DFT results

AM05 gives Mg3Pt2Cu (space group Cmmm, orthorhombic) a formation energy of -0.5 eV per atom.
PET-MAD-S 1.6 (machine-learned potential) gives IrSiS (space group P2_1/c, monoclinic) a shear modulus (Hill average) of 101.1 GPa, a Young's modulus (Hill average) of 247.8 GPa, a Poisson's ratio (Hill average) of 0.226, a longitudinal speed of sound in a polycrystal of 5.707 km/s, a transverse speed of sound in a polycrystal of 3.397 km/s and an elastic Debye temperature of 444.9 K.
r2SCAN0 gives Zn5STe4 (space group R3m, rhombohedral) a calculated smallest direct gap of 2.355 eV.
optPBE-vdW gives HfZrSnTe6 (space group P3m1, trigonal) a volume of 33 Å³ per atom.